compound, space group, case, method, remark, result
ZrO2, P21/c, "baddeleyite structure, axes a < b < c, β = 99°, in shear on (110) along [00-1], other stresses relaxed", r²SCAN, -, "bond distance r_Zr–O (bond with the largest elongation, shear strain 0%) 2.266 Å; bond distance r_Zr–O (bond with the largest elongation, shear strain 1.4%) 2.284 Å; bond distance r_Zr–O (bond with the largest elongation, shear strain 3.5%) 2.314 Å; bond distance r_Zr–O (bond with the largest elongation, shear strain 7%) 2.378 Å; bond distance r_Zr–O (bond with the largest elongation, shear strain 8.8%) 2.423 Å; bond distance r_Zr–O (bond with the largest elongation, shear strain 10.5%) 2.501 Å"
the reaction AlCl2* + NiCl2* → AlCl3* + NiCl* on Al-terminated NiAl(100), -, -, optB88-vdW//rev-vdW-DF2, this method puts whole depositions too far uphill, "surface reaction energy ΔE, each adsorbate in its own cell -0.18 eV"
isolated N adatom on Ni(100), -, -, RPBE, -, nearest Ni neighbor distance in the transition-state geometry of the most favorable hop 1.70 Å; vertical distance above the clean surface's outermost atom at the saddle of the minimum-barrier hop 1.26 Å; Bader charge at the saddle point for the most favorable hop -0.71 e; size of the adatom's Hirshfeld spin moment at the activated state of the easiest hop 0.02 Bohr magnetons
pre-reaction complex of the gas-phase protolysis Sc(NH₂)₂Br + NH₃ → Sc(NH₂)₃ + HBr, -, spin singlet, ωB97X-D3(BJ), -, hydrogen–bromine distance for the bond that the reaction forms 3.18 Å; Mayer bond order of the H–Br bond formed in the reaction 0.00
adsorbate-free Ir(111) surface, -, "ordered monolayer of the alcohol C4H10O (R-OH → RO* + ½ H2, R = butyl), coverage 3.93 molecules nm⁻², 1 per surface cell", r2SCAN+rVV10 on rev-vdW-DF2 geometries, not checked against measurements; a thicker slab probably binds a little more strongly, "ΔE_rxn per molecule (vs uncoated surface + gas, negative if favourable) -0.37 eV"
the gas-phase dissociation BCl2(hmds)⁻ → BCl(hmds) + Cl⁻, -, hmds: bis(trimethylsilyl)amido, ωB97M-V//ωB97X-D3(BJ), not checked against measurements; the ion is at best metastable; a dipole-bound anion wouldn't show in this basis, fragmentation energy at 0 K 1.41 eV
one Co adatom on Co(0001) with substitutional Sb at x = 0.25 in the first atomic layer, -, -, transition-state theory on r2SCAN+rVV10 with RPBE's prefactor, "not checked against measurements; the adatom is metastable, as it's lower once it enters or rearranges the surface; the added element's arrangement is assumed", per-path rate constant for hopping in the lowest-barrier direction at 25 °C 390000 s⁻¹; per-path rate constant for hopping in the lowest-barrier direction at 100 °C 9e+06 s⁻¹; per-path rate constant for hopping in the lowest-barrier direction at 250 °C 3.2e+08 s⁻¹; per-path rate constant for hopping in the lowest-barrier direction at 400 °C 2.3e+09 s⁻¹
α-Al2O3, R-3c, "F on O's site next to Zr on Al's site, charge +1, spin 1/2, about C1 symmetry, nucleus: Al with 5 O at 1.76 to 2.00 Å, 2.9 Å from the atom with the most spin", r2SCAN on HSE06 geometries, the isotropic part lacks core polarization, isotropic hyperfine parameter a for ²⁷Al 19.0 MHz; axial part b of the aluminum-27 hyperfine interaction (A∥ = A_iso + 2b) 4.34 MHz
P21/c monoclinic phase of Hf₀.₇₅Zr₀.₂₅O₂ with Gd dopants at 12.5% of cation sites and charge-neutralizing O vacancies at 3.12% of sites, -, "fully relaxed Hf₂₁Zr₇Gd₄O₆₂ supercell, one special quasi-random structure", PBEsol, -, "ε_r^S (static, mean) 18.8; minimum principal value of the static relative permittivity tensor at fixed strain 16.2; intermediate principal clamped static permittivity ε^S 19.2; largest principal static dielectric constant at fixed strain 21.0"
monoclinic HfO₂, P2₁/c, "titanium–oxygen complex (Ti_Hf–Oᵢ), charge -1, spin 1/2, about C1 symmetry, nucleus: Hf with 7 O at 2.05 to 2.25 Å, 3.16 Å from the atom with the most spin", HSE06, this charge is never the stable one; the isotropic part lacks core polarization, A_iso(¹⁷⁷Hf) -10.7 MHz; axial part (A∥ − A_iso)/2 of the ¹⁷⁷Hf hyperfine tensor -0.40 MHz
amorphous In-Ga-Zn oxide (In:Ga:Zn = 1:4:1), -, "O atom (bonded to 1 In and 2 Ga; 3.09 Å from the defect) at an O vacancy (charge +2; the missing O was bonded to 3 Ga; nearest metals Ga at 1.7 Å, Ga at 2.3 Å, Ga at 2.3 Å, Ga at 3.4 Å and Ga at 3.6 Å)", HSE06 on r2SCAN geometries, such values missed their lab check; a learned potential made the glass, C_Q(¹⁷O) 6.06 MHz
NiF2(110), -, "reaction Ni* + 2 F* + pyridine(g) → Ni vacancy + NiF2(py)(g) (py = pyridine) at a top Ni atom (originally bonded to 5 F), 1.20 nm² cell", rev-vdW-DF2//r2SCAN+rVV10, not checked against measurements, overall ΔE per removed atom 2.81 eV
orthorhombic Hf0.5Zr0.5O2(100) on amorphous SiO2, -, O atom (bonded to 2 Hf at 2.01 to 2.28 Å and 1 Zr at 2.09 Å; 3.2 Å from the defect's centre; 2.9 Å into the orthorhombic Hf0.5Zr0.5O2 from the interface) at an O vacancy (charge -2; 4.5 Å into the orthorhombic Hf0.5Zr0.5O2 from the interface) in a stack, PBEsol ΔSCF on HSE06 geometries, atoms' shifts narrowly missed their lab check; one small model of the interface; the alloy is an ordered stand-in, defect-induced shift in the O 1s binding energy of the same atom -0.24 eV; contribution of initial-state effects to the oxygen 1s XPS shift compared with the same atom without the defect -0.13 eV; final-state term of ΔE_B(O 1s) relative to the same atom in the defect-free model -0.11 eV
HCl* + O* → OH* + Cl* on Ru(0001) (9.8 O/nm² precoverage), -, lateral cell area: 1.02 nm², RPBE//rev-vdW-DF2, the clean surface's value is doubtful, "change in transition-state energy from the clean surface, with both energies relative to the gas 0.99 eV"
PH₃ on clean TaC(100), -, "coverage 0.78 × 10¹⁴ cm⁻², molecular state", vdW-DF2, the same calculation in r2SCAN+rVV10 missed its lab check, binding energy to the surface (negative if bound) -0.69 eV
reaction Si2Cl6* → 2 SiCl3* on Ni-terminated δ-Ni2Si(100) (axes b < a < c) precovered with 3.8 Cl per nm², -, lateral cell area: 1.05 nm², harmonic transition-state theory on optB88-vdW//rev-vdW-DF2, "the same calculation in rev-vdW-DF2 missed its lab check on clean surfaces' barriers; the barrier may be too high, as the path starts above the reactants' lowest state; the surface itself rearranges; the layer rearranges into a higher form than its reference, and a lower one may exist; any barrier to entering the layer is left out; only an estimate, as no saddle converged; may be too fast, as any rise to the separated fragments isn't counted", "log₁₀ of the reaction probability per gas-surface collision at 300 °C, without blocking by the layer -0.1"
the reaction Sc(Me-amd)Cp2* → Sc(Me-amd)(Cp)* + (Cp)* on Al/Sc-terminated Al3Sc(111) precovered with 3.4 C2H5 per nm², -, "2.03 nm² cell, Me-amd: N,N'-dimethylacetamidinate", RPBE//rev-vdW-DF2, "the reactant is unbound in this method, so this means little", activation barrier relative to the adsorbed reactant 2.42 eV
cubic Si, Fd-3m, "interstitial Zn at the Frank partial of vacancy type, Burgers vector 1/3⟨111⟩, line along ⟨110⟩, fault plane (111), core structure: 5/7 ring, with every atom fourfold, one defect per 15.4 Å of line", r²SCAN, not checked against measurements, "+2/+1 charge-state transition energy in the bulk crystal, away from the dislocation, referenced to the bulk valence band edge 0.03 eV; +1/0 charge-state transition energy in the bulk crystal, away from the dislocation, referenced to the bulk valence band edge 0.40 eV"
non-crystalline In–Ga–Zn oxide with [In]:[Ga]:[Zn] = 2:1:3, -, "Ga atom (neighbours O at 1.85, 1.92, 1.96, 1.99 and 2.00 Å; nearest metal Zn at 2.85 Å), pristine structure from quench run 6", HSE06 ΔSCF on r2SCAN geometries, not checked against measurements; a learned potential made the glass, Ga 2p XPS binding energy shift vs. the mean over Ga atoms in the defect-free film -0.32 eV
(101)-oriented alpha-cristobalite SiO₂ with a silanol number of 4.9 OH/nm2 (all single silanols), -, "reaction Al-O-H* + SiCl4 → Al-O-SiCl3* + HCl (next cycle's ligand exchange; following O-H* + AlMe3 → O-AlMe2* + CH4 and then O-AlMe2* + H2O → O-AlMe(OH)* + CH4 and then O-AlMe(OH)* + H2O → O-Al(OH)2* + CH4; the grafted Al is bonded to one O and one OH of the surface), lateral cell size 1.63 nm²", HSE06-D3(BJ)//r2SCAN+rVV10, r2SCAN+rVV10 missed its lab check on barriers; a barrierless path may exist; the starting surface has a lower form, "forward barrier from the adsorbed state 0.37 eV; saddle-point energy relative to the reactant asymptote -0.21 eV; ΔE‡_rev (adsorbed products → TS) 0.90 eV; overall barrier for reaction and desorption, taken as the largest uphill energy difference from any earlier to any later state 0.37 eV"
attack of water that breaks the Si–Si bond of the SiGe cluster model SiF₃-Si(SiH₃)(GeH₃)₂ in the aqueous phase, -, "in neat water with 3 additional explicit waters, associative route", ωB97M-V/C-PCM//B3LYP-D4, this method missed its lab check, Gibbs free energy barrier at 25 °C (largest rise from the reactants or any preceding minimum) 86.2 kJ mol⁻¹; log10 of the pseudo-first-order Eyring rate constant per bond in s⁻¹ at 25 °C in pure water -2.3
oxidative addition CoCl₂(g) + CH₃CH₂I(g) → Co(C₂H₅)Cl₂I(g), -, -, ωB97M-V//ωB97X-D3(BJ), -, "Eckart tunnelling correction factor at the highest transition state, 100 °C, quartet path 1; Eckart tunnelling correction factor at the highest transition state, 200 °C, quartet path 1; Eckart tunnelling correction factor at the highest transition state, 300 °C, quartet path 1; Eckart tunnelling correction factor at the highest transition state, 400 °C, quartet path 1"
non-crystalline In–Ga–Zn oxide with [In]:[Ga]:[Zn] = 1:3:6, -, "O atom (bonded to 2 Ga and 2 Zn; 2.59 Å from the defect) at an O vacancy with one H 4.0 Å away (charge -1; as H on metal; the missing O was bonded to 2 Ga and 2 Zn; the metals nearest to the vacant site are Ga at 1.3 Å, Zn at 1.8 Å, Zn at 2.0 Å, Zn at 3.1 Å and Ga at 3.6 Å)", r²SCAN, "not checked against measurements; a learned potential made the glass; metals trap two of the electrons, and in HSE06 such forms are almost never as stable as charge +1; includes a lasting rearrangement of the glass; without the cell's charged background, about 0.2 eV higher per unit of positive charge; with the core hole its sign may differ", "O 1s binding energy shift in the initial-state approximation, relative to the O mean in the pristine film 0.66 eV; initial-state O 1s core-level binding energy shift relative to the same atom in the defect-free structure 0.10 eV"
"Pd/Rh(111) (single adatom, B step, triangular microfacet)", -, -, PBEsol, the same calculation in r2SCAN+rVV10 missed its lab check on barriers, "terrace hopping barrier, upper terrace 0.148 eV; activation energy for adatom hopping along the foot of the step 0.625 eV; step-edge crossing barrier for a downward hop, referenced to the adatom at the upper edge 0.616 eV; step-edge (Ehrlich–Schwoebel) barrier for interlayer hopping, descent saddle minus terrace saddle 0.492 eV; E_ex for descent of the step (from the upper edge) 0.657 eV; ES barrier for descent by exchange, E_saddle(step) − E_saddle(terrace) 0.532 eV"